1. BiMnPd6 (No. 123): PBEsol+DMFT largest long-lived d-shell local moment in the paramagnetic state 4.218 Bohr magnetons, largest unscreened (instantaneous) d-shell local moment 4.285 Bohr magnetons
2. Cs2F4V (No. 139), chlorine-for-fluorine substitution (Cl(F)) (next to 1 V), 1-in-20 replacement: PBEsol+DMFT (remark: not the ground state) largest long-lived d-shell local moment in the paramagnetic state 2.965 Bohr magnetons, largest unscreened (instantaneous) d-shell local moment 3.002 Bohr magnetons
3. NbW3S4Se4 (P-6m2), neutral W-on-Se antisite (site 2 of 2), 36-atom cell: PBEsol+DMFT largest long-lived d-shell local moment in the paramagnetic state 0.107 Bohr magnetons, largest unscreened (instantaneous) d-shell local moment 1.685 Bohr magnetons
4. Mg6MnGa2, (10-10) film, about 14 Å thick (on the ordered crystal's own axes): PBEsol+DMFT (remark: not the ground state) largest long-lived d-shell local moment in the paramagnetic state 3.235 Bohr magnetons, largest unscreened (instantaneous) d-shell local moment 3.381 Bohr magnetons
5. ordered NiTe0.5Se1.5 (No. 166), sheet, 1L nanosheet: PBEsol+DMFT largest long-lived d-shell local moment in the paramagnetic state 0.073 Bohr magnetons, largest unscreened (instantaneous) d-shell local moment 1.099 Bohr magnetons, quasiparticle mass enhancement 1.105
6. AuFe4V (No. 216), hafnium-for-vanadium substitution (Hf(V)), 1-in-4 replacement: PBEsol+DMFT largest long-lived d-shell local moment in the paramagnetic state 1.255 Bohr magnetons, largest unscreened (instantaneous) d-shell local moment 2.110 Bohr magnetons
7. Fe2Mn2NiPd (No. 38): PBEsol+DMFT largest long-lived d-shell local moment in the paramagnetic state 2.263 Bohr magnetons, largest unscreened (instantaneous) d-shell local moment 2.894 Bohr magnetons
8. Co5IrNi (No. 107): PBEsol+DMFT largest long-lived d-shell local moment in the paramagnetic state 0.910 Bohr magnetons, largest unscreened (instantaneous) d-shell local moment 1.651 Bohr magnetons, quasiparticle mass enhancement 2.170
9. TiRuO3 (P21/m): PBEsol+DMFT largest long-lived d-shell local moment in the paramagnetic state 0.036 Bohr magnetons, largest unscreened (instantaneous) d-shell local moment 1.172 Bohr magnetons
10. Au7In2MnSb2 (No. 139), neutral antisite antimony on the indium sublattice (SbIn), supercell size: 24 atoms: PBEsol+DMFT (remark: not the ground state) largest long-lived d-shell local moment in the paramagnetic state 4.042 Bohr magnetons, largest unscreened (instantaneous) d-shell local moment 4.112 Bohr magnetons
11. Mg2VO3 (Immm): PBEsol+DMFT largest long-lived d-shell local moment in the paramagnetic state 2.907 Bohr magnetons, largest unscreened (instantaneous) d-shell local moment 2.983 Bohr magnetons
12. Co2O4Ti (No. 74), neutral antisite titanium on the cobalt sublattice (TiCo) (6-fold site), supercell size: 28 atoms: PBEsol+DMFT (remark: not the ground state) largest long-lived d-shell local moment in the paramagnetic state 2.872 Bohr magnetons, largest unscreened (instantaneous) d-shell local moment 2.904 Bohr magnetons
13. RuTa5(110) slab (No. 123), 4.5 Å slab: PBEsol+DMFT largest long-lived d-shell local moment in the paramagnetic state 0.070 Bohr magnetons, largest unscreened (instantaneous) d-shell local moment 1.529 Bohr magnetons, quasiparticle mass enhancement 1.016
14. cation-ordered rock-salt Li3NbO4, manganese-for-lithium substitution (MnLi), 1-in-12 replacement: PBEsol+DMFT largest long-lived d-shell local moment in the paramagnetic state 4.649 Bohr magnetons, largest unscreened (instantaneous) d-shell local moment 4.690 Bohr magnetons
15. Ca2O3V (No. 71), neutral oxygen monovacancy (v(O)) (site 2 of 2), supercell size: 36 atoms: PBEsol+DMFT largest long-lived d-shell local moment in the paramagnetic state 3.027 Bohr magnetons, largest unscreened (instantaneous) d-shell local moment 3.130 Bohr magnetons
16. W2V2S5Se3 (P3m1), neutral V vacancy (next to 6 S), 36-atom cell: PBEsol+DMFT largest long-lived d-shell local moment in the paramagnetic state 0.533 Bohr magnetons, largest unscreened (instantaneous) d-shell local moment 1.849 Bohr magnetons